First-principles data

compound  space group  system  functional  root-mean-square displacement of H along one axis at 298 K by PBEsol [Å]
orthorhombic Ta<sub>2</sub>MoH<sub>2</sub>  Imm2, #44  element: H  PBEsol, harmonic  0.127